First-principles data

TASK predicts that the O interstitial near the interfaces of a Hf0.5Zr0.5O2/SiO2/Si(001) gate stack (within the amorphous SiO2 layer, 0.9 Å from its boundary with the upper (001) face of Si (interface 1), q = +1: bound to 2 Si, q = -2: bound to 2 Si) (remark: one site in one model; one charge is only metastable; its rebonding leaves an atom further out short of a bond; the defect moves or rebonds away from this site; not converged with the cell's size; the same calculation in HSE06 missed its lab check) has a (+1/0) charge transition level above the Si VBM of -0.15 eV.